DFT results

Formula; Space group; Case; Method; Remark; Highest optical phonon frequency at Γ [cm-1]
CaCd2As2; P-3m1, no. 164; -0.5% equibiaxial strain in (0001); SevenNet-0 (machine-learned potential); without LO-TO splitting; 161